DFT results

4H-SiC (P63mc) with Se on 6.25% of the C sites (3.0×10²¹ cm⁻³), periodic array of neutral dopants, site beside 4 Si (hexagonal), at the undoped r2SCAN lattice, site symmetry 3m, no spin-orbit coupling by HSE06 on r²SCAN geometries (remark: not checked against measurements) -> calculated undoped band-gap energy Eg0 3.137 eV
MgZnO2 (Pmc21) with Ce replacing 12.5% of the Zn atoms, i.e. 2.6×10²¹ Ce atoms per cm³, ordered alloy, periodic array of neutral dopants, at the undoped r2SCAN lattice, no spin-orbit coupling by r²SCAN (remark: not checked against measurements) -> calculated undoped band-gap energy Eg0 2.657 eV
HfS2 (P-3m1) with 5.56% of the S sites occupied by Cl (1.7×10²¹ cm⁻³), bulk layered crystal, periodic array of neutral dopants, at the undoped r2SCAN+rVV10 lattice, no spin-orbit coupling by LAK on r²SCAN+rVV10 geometries (remark: not checked against measurements) -> calculated undoped band-gap energy Eg0 1.619 eV
cubic BN (F-43m) with C at 6.25% of the B positions and a dopant density of 5.3 × 10²¹ /cm³, periodic array of neutral dopants, at the undoped r2SCAN lattice, site symmetry 3m, no spin-orbit coupling by TASK on r²SCAN geometries (remark: not checked against measurements) -> calculated undoped band-gap energy Eg0 5.445 eV, calculated gap between occupied and unoccupied bands of the doped supercell at the sampled k-points 0.823 eV
crystalline Si3Ge (P-4m2) with 3.8×10²⁰ cm⁻³ of Bi impurities at 1.04% Si-site occupancy, ordered alloy, periodic array of neutral dopants, site beside 2 Si and 2 Ge, at the undoped r2SCAN lattice, site symmetry mm2, no spin-orbit coupling by HSE06 on r²SCAN geometries (remark: not checked against measurements) -> calculated undoped band-gap energy Eg0 0.905 eV
InGaZnO4:Ta (R3m) at a doping concentration of 4.9×10²⁰ cm⁻³ (4% of Ga replaced), crystal with Ga and Zn in separate layers, periodic array of neutral dopants, at the undoped r2SCAN lattice, no spin-orbit coupling by LAK on r²SCAN geometries (remark: not checked against measurements) -> calculated undoped band-gap energy Eg0 1.980 eV
F-43m InSb containing 9.0×10²⁰ cm⁻³ of C_In defects (6.25% of In sites), periodic array of neutral dopants, at the undoped r2SCAN+rVV10 lattice, no spin-orbit coupling by HSE06 on r²SCAN geometries (remark: not checked against measurements) -> calculated undoped band-gap energy Eg0 0.320 eV
F-43m InSb containing 9.0×10²⁰ cm⁻³ of O_Sb defects (6.25% of Sb sites), periodic array of neutral dopants, at the undoped r2SCAN+rVV10 lattice, no spin-orbit coupling by HSE06 on r²SCAN geometries (remark: not checked against measurements) -> calculated undoped band-gap energy Eg0 0.320 eV